DFT results

Q: What does r2SCAN on HSE06 geometries give for a Mn_Ga-Nᵢ pair in α-GaN (charge +1, spin 2, about Cs symmetry, nucleus: Mn with 5 N at 1.83 to 2.03 Å, part of the defect and with the most spin) (remark: transition-metal guests' couplings missed their lab check; a state with opposed spins is lower; not HSE06's ground state; the orbital term is left out, and may be large)?
A: The isotropic part of the manganese-55 hyperfine interaction is -55.8 MHz and the A_aniso(⁵⁵Mn) (A∥ = A_iso + 2A_aniso) is -18.3 MHz.

Task: estimate the DD-PBE0 on HSE06 geometries result for Mn_Zn in wurtzite ZnO (P6₃mc, #186) (charge 0, spin 5/2, about C3v symmetry, nucleus: Mn with 4 O at 2.03 to 2.04 Å, part of the defect and with the most spin) (remark: transition-metal guests' couplings missed their lab check; the orbital term is left out, and may be large).
Answer: isotropic part of the manganese-55 hyperfine interaction -137 MHz and A_aniso(⁵⁵Mn) (A∥ = A_iso + 2A_aniso) -0.04 MHz